The 13 O atoms (those within 4 Å of the defect) at an O vacancy holding one H (charge +1; as H on metal; the missing O was bonded to 2 Ga and 1 Zn; nearest metals Ga at 1.9 Å, Zn at 2.4 Å, Ga at 2.9 Å, Ga at 3.0 Å and In at 3.5 Å) in non-crystalline InGaZnO4 was studied in DFT (r2SCAN) (remark: not checked against measurements; a learned potential made the glass; without the cell's charged background, about 0.2 eV higher per unit of positive charge), where its mean initial-state O 1s binding-energy shift (relative to the same atoms without the defect) equals 0.07 eV.
Within DFT (r2SCAN), the 16 non-hydroxyl O atoms (those within 4 Å of the defect) at interstitial H (charge +1; as a hydroxyl; nearest metals Ga at 2.4 Å, Ga at 2.5 Å, In at 2.6 Å, In at 2.9 Å and In at 3.1 Å) in amorphous In-Ga oxide (In:Ga = 1:2) (remark: not checked against measurements; a learned potential made the glass; without the cell's charged background, about 0.2 eV higher per unit of positive charge) is found to have a mean initial-state O 1s binding-energy shift (relative to the same atoms without the defect) of 0.05 eV.
Within DFT (r2SCAN), the 11 non-hydroxyl O atoms (those within 4 Å of the defect) at interstitial H (charge -1; as a hydroxyl; nearest metals In at 2.4 Å, In at 2.5 Å, In at 2.6 Å, Ga at 2.8 Å and In at 3.1 Å) in indium gallium oxide (amorphous, 2 In per 1 Ga) (remark: not checked against measurements; a learned potential made the glass; the structure isn't a minimum in HSE06; it may ionize in a larger cell; metals trap two of the electrons, and in HSE06 such forms are almost never as stable as charge +1; without the cell's charged background, about 0.2 eV higher per unit of positive charge) is found to have a mean initial-state O 1s binding-energy shift (relative to the same atoms without the defect) of -0.11 eV.
The 10 non-hydroxyl O atoms (those within 4 Å of the defect) at interstitial H (charge +1; as a hydroxyl; nearest metals Zn at 2.5 Å, Ga at 2.5 Å, In at 2.6 Å, In at 2.8 Å and In at 2.9 Å) in In-Ga-Zn oxide (amorphous, 3:1:2 metal atomic ratio) was studied in DFT (r2SCAN) (remark: not checked against measurements; a learned potential made the glass; without the cell's charged background, about 0.2 eV higher per unit of positive charge), where its mean initial-state O 1s binding-energy shift (relative to the same atoms without the defect) equals 0.14 eV.
Within DFT (r2SCAN), the 21 O atoms (those within 4 Å of the defect) at an O vacancy holding one H (charge -1; as H on metal; the missing O was bonded to 1 In and 2 Ga; nearest metals Zn at 1.7 Å, In at 1.8 Å, In at 2.3 Å, In at 2.4 Å and Ga at 3.5 Å) in In-Ga-Zn oxide (amorphous, 4:1:1 metal atomic ratio) (remark: not checked against measurements; a learned potential made the glass; metals trap two of the electrons, and in HSE06 such forms are almost never as stable as charge +1; without the cell's charged background, about 0.2 eV higher per unit of positive charge) is found to have a mean initial-state O 1s binding-energy shift (relative to the same atoms without the defect) of -0.05 eV.
The 10 O atoms (those within 4 Å of the defect) at an O vacancy (charge +2; the missing O was bonded to 1 Ga and 2 Zn; nearest metals Zn at 2.4 Å, Zn at 2.5 Å, Ga at 3.0 Å, Zn at 3.6 Å and Zn at 3.6 Å) in amorphous In-Ga-Zn oxide (In:Ga:Zn = 1:1:2) was studied in DFT (r2SCAN) (remark: not checked against measurements; a learned potential made the glass; without the cell's charged background, about 0.2 eV higher per unit of positive charge), where its mean initial-state O 1s binding-energy shift (relative to the same atoms without the defect) equals 0.27 eV.
The 11 O atoms (those within 4 Å of the defect) at interstitial H (charge -1; as H on metal; nearest metals In at 1.9 Å, In at 1.9 Å, Zn at 3.5 Å, Zn at 3.5 Å and In at 3.6 Å) in amorphous In-Ga-Zn oxide (In:Ga:Zn = 4:2:3) was studied in DFT (r2SCAN) (remark: not checked against measurements; a learned potential made the glass; usually not the lowest form at this charge; includes a lasting rearrangement of the glass; without the cell's charged background, about 0.2 eV higher per unit of positive charge), where its mean initial-state O 1s binding-energy shift (relative to the same atoms without the defect) equals -0.09 eV.
Within DFT (r2SCAN), the 12 non-hydroxyl O atoms (those within 4 Å of the defect) at interstitial H (charge +1; as a hydroxyl; nearest metals Ga at 2.4 Å, Zn at 2.5 Å, Ga at 2.9 Å, In at 3.0 Å and In at 3.0 Å) in amorphous In-Ga-Zn oxide (In:Ga:Zn = 1:3:2) (remark: not checked against measurements; a learned potential made the glass; without the cell's charged background, about 0.2 eV higher per unit of positive charge) is found to have a mean initial-state O 1s binding-energy shift (relative to the same atoms without the defect) of 0.21 eV.
The 10 non-hydroxyl O atoms (those within 4 Å of the defect) at interstitial H (charge +1; as a hydroxyl; nearest metals Zn at 2.5 Å, In at 2.7 Å, In at 2.8 Å, In at 3.2 Å and In at 3.2 Å) in In-Ga-Zn oxide (amorphous, 2:1:1 metal atomic ratio) was studied in DFT (r2SCAN) (remark: not checked against measurements; a learned potential made the glass; without the cell's charged background, about 0.2 eV higher per unit of positive charge), where its mean initial-state O 1s binding-energy shift (relative to the same atoms without the defect) equals 0.09 eV.
The 15 O atoms (those within 4 Å of the defect) at an O vacancy holding one H (charge +1; as H on metal; the missing O was bonded to 1 In and 2 Zn; nearest metals Zn at 2.0 Å, Zn at 2.2 Å, In at 2.5 Å, Zn at 3.0 Å and In at 3.1 Å) in amorphous In-Ga-Zn oxide (In:Ga:Zn = 2:1:3) was studied in DFT (r2SCAN) (remark: not checked against measurements; a learned potential made the glass; without the cell's charged background, about 0.2 eV higher per unit of positive charge), where its mean initial-state O 1s binding-energy shift (relative to the same atoms without the defect) equals 0.00 eV.
Within DFT (r2SCAN), the 10 O atoms (those within 4 Å of the defect) at an O vacancy (charge +2; the missing O was bonded to 2 In and 2 Zn; nearest metals In at 2.4 Å, Zn at 2.5 Å, Zn at 2.5 Å, In at 2.7 Å and Zn at 3.0 Å) in In-Ga-Zn oxide (amorphous, 5:1:3 metal atomic ratio) (remark: not checked against measurements; a learned potential made the glass; without the cell's charged background, about 0.2 eV higher per unit of positive charge) is found to have a mean initial-state O 1s binding-energy shift (relative to the same atoms without the defect) of 0.36 eV.
Within DFT (r2SCAN), the 10 O atoms (those within 4 Å of the defect) at an O vacancy holding one H (charge +1; as H on metal; the missing O was bonded to 1 In, 1 Ga and 1 Zn; nearest metals Ga at 1.8 Å, Zn at 2.0 Å, In at 2.5 Å, Zn at 3.3 Å and In at 3.8 Å) in In-Ga-Zn oxide (amorphous, 5:1:6 metal atomic ratio) (remark: not checked against measurements; a learned potential made the glass; without the cell's charged background, about 0.2 eV higher per unit of positive charge) is found to have a mean initial-state O 1s binding-energy shift (relative to the same atoms without the defect) of 0.00 eV.
The 12 O atoms (those within 4 Å of the defect) at interstitial H (charge -1; as H on metal; nearest metals In at 1.8 Å, In at 1.9 Å, In at 3.2 Å, In at 3.3 Å and In at 3.4 Å) in non-crystalline In2O3 was studied in DFT (r2SCAN) (remark: not checked against measurements; a learned potential made the glass; usually not the lowest form at this charge; includes a lasting rearrangement of the glass; without the cell's charged background, about 0.2 eV higher per unit of positive charge), where its mean initial-state O 1s binding-energy shift (relative to the same atoms without the defect) equals -0.04 eV.
Within DFT (r2SCAN), the 10 non-hydroxyl O atoms (those within 4 Å of the defect) at interstitial H (charge -1; as a hydroxyl; nearest metals Zn at 2.4 Å, Zn at 2.5 Å, In at 2.8 Å, In at 2.9 Å and In at 2.9 Å) in In-Ga-Zn oxide (amorphous, 2:2:1 metal atomic ratio) (remark: not checked against measurements; a learned potential made the glass; metals trap two of the electrons, and in HSE06 such forms are almost never as stable as charge +1; includes a lasting rearrangement of the glass; without the cell's charged background, about 0.2 eV higher per unit of positive charge) is found to have a mean initial-state O 1s binding-energy shift (relative to the same atoms without the defect) of -0.11 eV.
Within DFT (r2SCAN), the 108 O atoms in indium gallium oxide (amorphous, 1 In per 1 Ga) (quenched sample no. 4, free of defects) (remark: not checked against measurements; a learned potential made the glass) is found to have a mean initial-state O 1s binding-energy shift (of the 4 bonded to 3 Ga, relative to the mean of all) of 0.24 eV, a mean initial-state O 1s binding-energy shift (of the 23 bonded to 2 In and 1 Ga, relative to the mean of all) of -0.24 eV, a mean initial-state O 1s binding-energy shift (of the 8 bonded to 2 In and 2 Ga, relative to the mean of all) of 0.30 eV, a mean initial-state O 1s binding-energy shift (of the 6 bonded to 3 In, relative to the mean of all) of -0.34 eV, a mean initial-state O 1s binding-energy shift (of the 14 bonded to 3 In and 1 Ga, relative to the mean of all) of 0.15 eV and a mean initial-state O 1s binding-energy shift (of the 8 bonded to 4 In, relative to the mean of all) of -0.01 eV.
The 15 O atoms (those within 4 Å of the defect) at an O vacancy holding one H (charge -1; as H on metal; the missing O was bonded to 3 Ga; nearest metals In at 1.6 Å, Zn at 1.7 Å, In at 2.6 Å, Ga at 2.7 Å and Zn at 3.9 Å) in In-Ga-Zn oxide (amorphous, 1:2:1 metal atomic ratio) was studied in DFT (r2SCAN) (remark: not checked against measurements; a learned potential made the glass; metals trap two of the electrons, and in HSE06 such forms are almost never as stable as charge +1; without the cell's charged background, about 0.2 eV higher per unit of positive charge), where its mean initial-state O 1s binding-energy shift (relative to the same atoms without the defect) equals -0.09 eV.